According to HSE06 on r2SCAN geometries, an O atom (bonded to 4 In; 2.97 Å from the defect) at an O vacancy holding one H (charge +1; as H on metal; the missing O was bonded to 2 In and 2 Ga; nearest metals Ga at 2.0 Å, In at 2.1 Å, Ga at 2.3 Å, In at 2.7 Å and Ga at 3.3 Å) in amorphous In-Ga oxide (In:Ga = 3:1) (remark: such values missed their lab check; a learned potential made the glass) has a quadrupole coupling C_Q of ¹⁷O of -1.42 MHz.
At the HSE06 on r2SCAN geometries level, an O atom (bonded to 3 In and 1 Ga; 3.05 Å from the defect) at an O vacancy holding one H (charge +1; as H on metal; the missing O was bonded to 1 In, 1 Ga and 1 Zn; nearest metals Ga at 1.8 Å, In at 2.3 Å, Zn at 2.6 Å, Ga at 3.3 Å and Zn at 3.5 Å) in amorphous In-Ga-Zn oxide (In:Ga:Zn = 2:1:1) (remark: such values missed their lab check; a learned potential made the glass) shows a quadrupole coupling C_Q of ¹⁷O of 2.98 MHz.
At the DFT (r2SCAN) level, an O atom (bonded to 3 In at 2.07 to 2.21 Å) in amorphous InGaZnO4 (defect-free, quenched sample 6) (remark: such values missed their lab check; a learned potential made the glass) shows a quadrupole coupling C_Q of ¹⁷O of 4.27 MHz and a field-gradient asymmetry η of 0.54.
According to HSE06 on r2SCAN geometries, an O atom (bonded to 1 In and 3 Zn; 3.03 Å from the defect) at an O vacancy holding one H (charge -1; as H on metal; the missing O was bonded to 3 In; nearest metals In at 2.1 Å, In at 2.1 Å, In at 2.3 Å, In at 3.5 Å and Zn at 3.5 Å) in amorphous In-Zn oxide (In:Zn = 1:5) (remark: such values missed their lab check; a learned potential made the glass; it may ionize in a larger cell; metals trap two of the electrons, and in HSE06 such forms are almost never as stable as charge +1; the sign means little, as η is near 1) has a quadrupole coupling C_Q of ¹⁷O of 1.42 MHz.
According to HSE06 on r2SCAN geometries, an O atom (bonded to 2 In and 1 Zn; 3.31 Å from the defect) at interstitial H (charge -1; as a hydroxyl; nearest metals Ga at 2.4 Å, In at 2.6 Å, In at 2.7 Å, Zn at 3.3 Å and In at 3.6 Å) in amorphous oxide with a metal composition of In:Ga:Zn = 3:1:2 (remark: such values missed their lab check; a learned potential made the glass; it may ionize in a larger cell; metals trap two of the electrons, and in HSE06 such forms are almost never as stable as charge +1) has a quadrupole coupling C_Q of ¹⁷O of 4.49 MHz.
According to LAK on r2SCAN geometries, an O atom (bonded to 4 In; 3.28 Å from the defect) at interstitial H (charge -1; as H on metal; nearest metals In at 1.9 Å, In at 1.9 Å, In at 3.0 Å, In at 3.1 Å and In at 3.4 Å) in a-In-Zn-O (cation ratio In:Zn = 2:1) (remark: such values missed their lab check; a learned potential made the glass; the structure isn't a minimum in HSE06; usually not the lowest form at this charge) has a quadrupole coupling C_Q of ¹⁷O of 2.56 MHz.
According to r2SCAN with semicore states, an O atom (bonded to 2 In and 2 Zn at 1.95 to 2.24 Å) in amorphous oxide with a metal composition of In:Ga:Zn = 4:2:3 (defect-free, quenched sample 2) (remark: such values missed their lab check; a learned potential made the glass) has a quadrupole coupling C_Q of ¹⁷O of 1.43 MHz.
According to HSE06 on r2SCAN geometries, an O atom (bonded to 1 In and 2 Ga at 1.82 to 2.16 Å) in amorphous In-Ga-Zn oxide (In:Ga:Zn = 1:3:2) (defect-free, quenched sample 1) (remark: such values missed their lab check; a learned potential made the glass) has a quadrupole coupling C_Q of ¹⁷O of 4.17 MHz.
According to HSE06 on r2SCAN geometries, an O atom (bonded to 2 In and 2 Zn; 3.23 Å from the defect) at interstitial H (charge +1; as a hydroxyl; nearest metals Zn at 2.5 Å, In at 2.6 Å, Zn at 2.6 Å, Zn at 2.6 Å and Zn at 2.6 Å) in a-In-Zn-O (cation ratio In:Zn = 1:3) (remark: such values missed their lab check; a learned potential made the glass) has a quadrupole coupling C_Q of ¹⁷O of 2.52 MHz.
At the HSE06 on r2SCAN geometries level, an O atom (bonded to 4 Zn; 3.81 Å from the defect) at interstitial H (charge +1; as a hydroxyl; nearest metals Zn at 2.3 Å, Zn at 2.4 Å, Zn at 2.4 Å, In at 2.5 Å and Zn at 2.6 Å) in amorphous oxide with a metal composition of In:Ga:Zn = 1:1:4 (remark: such values missed their lab check; a learned potential made the glass; includes a lasting rearrangement of the glass) shows a quadrupole coupling C_Q of ¹⁷O of -2.51 MHz.
According to DFT (r2SCAN), an O atom (bonded to 3 In; to 3 In and 1 Zn without the defect; 3.09 Å from the defect) at interstitial H (charge -1; as H on metal; nearest metals Zn at 1.7 Å, In at 1.9 Å, In at 2.9 Å, Zn at 3.1 Å and In at 3.5 Å) in amorphous oxide with a metal composition of In:Ga:Zn = 5:1:3 (remark: such values missed their lab check; a learned potential made the glass; usually not the lowest form at this charge; includes a lasting rearrangement of the glass) has a quadrupole coupling C_Q of ¹⁷O of 3.89 MHz and a field-gradient asymmetry η of 0.83.
At the DFT (r2SCAN) level, an O atom (bonded to 3 In and 1 Ga; 2.74 Å from the defect) at interstitial H (charge -1; as H on metal; nearest metals In at 1.8 Å, In at 2.2 Å, In at 2.5 Å, In at 3.0 Å and In at 3.2 Å) in amorphous In-Ga oxide (In:Ga = 2:1) (remark: such values missed their lab check; a learned potential made the glass; usually not the lowest form at this charge; includes a lasting rearrangement of the glass) shows a quadrupole coupling C_Q of ¹⁷O of 2.10 MHz and a field-gradient asymmetry η of 0.82.
At the LAK on r2SCAN geometries level, an O atom (bonded to 2 In and 2 Ga at 1.87 to 2.22 Å) in amorphous oxide with a metal composition of In:Ga:Zn = 4:1:1 (defect-free, quenched sample 4) (remark: such values missed their lab check; a learned potential made the glass) shows a quadrupole coupling C_Q of ¹⁷O of 2.89 MHz.
According to HSE06 on r2SCAN geometries, an O atom (bonded to 2 In and 1 Zn; 3.18 Å from the defect) at interstitial H (charge -1; as a hydroxyl; nearest metals Zn at 2.4 Å, Zn at 2.4 Å, Zn at 2.5 Å, Ga at 2.8 Å and In at 3.0 Å) in amorphous oxide with a metal composition of In:Ga:Zn = 1:1:2 (remark: such values missed their lab check; a learned potential made the glass; it may ionize in a larger cell; metals trap two of the electrons, and in HSE06 such forms are almost never as stable as charge +1) has a quadrupole coupling C_Q of ¹⁷O of 5.54 MHz.
According to HSE06 on r2SCAN geometries, an O atom (bonded to 3 Ga; 2.50 Å from the defect) at interstitial H (charge -1; as H on metal; nearest metals Zn at 1.6 Å, Zn at 1.9 Å, Ga at 2.2 Å, Ga at 3.0 Å and Ga at 3.1 Å) in a-Ga-Zn-O (cation ratio Ga:Zn = 1:1) (remark: such values missed their lab check; a learned potential made the glass; usually not the lowest form at this charge) has a quadrupole coupling C_Q of ¹⁷O of 6.71 MHz.
At the HSE06 on r2SCAN geometries level, an O atom (bonded to 1 In, 1 Ga and 2 Zn; 2.79 Å from the defect) at an O vacancy holding two H (charge 0; as two H on metals; the missing O was bonded to 3 In; nearest metals In at 2.0 Å, In at 2.4 Å, In at 2.5 Å, In at 2.6 Å and In at 3.1 Å) in amorphous In-Ga-Zn oxide (In:Ga:Zn = 5:1:6) (remark: such values missed their lab check; a learned potential made the glass; includes a lasting rearrangement of the glass) shows a quadrupole coupling C_Q of ¹⁷O of -3.03 MHz.
At the DFT (r2SCAN) level, an O atom (bonded to 2 In and 1 Ga at 1.87 to 2.09 Å) in amorphous In-Ga-Zn oxide (In:Ga:Zn = 2:3:1) (defect-free, quenched sample 1) (remark: such values missed their lab check; a learned potential made the glass) shows a quadrupole coupling C_Q of ¹⁷O of 5.68 MHz and a field-gradient asymmetry η of 0.38.
At the LAK on r2SCAN geometries level, an O atom (bonded to 3 In; to 4 In without the defect; 2.04 Å from the defect) at interstitial H (charge -1; as a hydroxyl; nearest metals In at 2.6 Å, In at 2.7 Å, In at 3.0 Å, In at 3.1 Å and In at 3.2 Å) in amorphous In2O3 (remark: such values missed their lab check; a learned potential made the glass; it may ionize in a larger cell; metals trap two of the electrons, and in HSE06 such forms are almost never as stable as charge +1; includes a lasting rearrangement of the glass) shows a quadrupole coupling C_Q of ¹⁷O of 2.88 MHz.
According to HSE06 on r2SCAN geometries, an O atom (bonded to 1 In and 2 Ga; 2.99 Å from the defect) at an O vacancy holding one H (charge +1; as H on metal; the missing O was bonded to 1 In and 2 Ga; nearest metals Ga at 1.9 Å, In at 2.5 Å, Ga at 2.9 Å, Ga at 2.9 Å and Ga at 3.3 Å) in amorphous oxide with a metal composition of In:Ga:Zn = 1:4:1 (remark: such values missed their lab check; a learned potential made the glass) has a quadrupole coupling C_Q of ¹⁷O of 6.18 MHz.
According to DFT (r2SCAN), an O atom (bonded to 1 Ga and 2 Zn; 3.81 Å from the defect) at interstitial H (charge +1; as a hydroxyl; nearest metals Ga at 2.4 Å, Zn at 2.6 Å, Zn at 2.7 Å, Zn at 2.8 Å and Ga at 3.2 Å) in amorphous oxide with a metal composition of In:Ga:Zn = 1:3:6 (remark: such values missed their lab check; a learned potential made the glass) has a quadrupole coupling C_Q of ¹⁷O of 2.45 MHz and a field-gradient asymmetry η of 0.77.
At the LAK on r2SCAN geometries level, an O atom (bonded to 3 In; 3.47 Å from the defect) at an O vacancy holding one H (charge +1; as H on metal; the missing O was bonded to 2 In and 1 Ga; nearest metals In at 1.8 Å, In at 2.0 Å, Ga at 2.8 Å, In at 3.6 Å and Ga at 3.7 Å) in a-In-Ga-O (cation ratio In:Ga = 1:1) (remark: such values missed their lab check; a learned potential made the glass; includes a lasting rearrangement of the glass) shows a quadrupole coupling C_Q of ¹⁷O of 5.01 MHz.
At the DFT (r2SCAN) level, an O atom (bonded to 4 In; 3.01 Å from the defect) at interstitial H (charge -1; as H on metal; nearest metals In at 1.9 Å, In at 2.2 Å, In at 2.6 Å, In at 3.2 Å and In at 3.3 Å) in amorphous oxide with a metal composition of In:Ga:Zn = 10:1:1 (remark: such values missed their lab check; a learned potential made the glass; usually not the lowest form at this charge; the sign means little, as η is near 1) shows a quadrupole coupling C_Q of ¹⁷O of 2.33 MHz and a field-gradient asymmetry η of 0.91.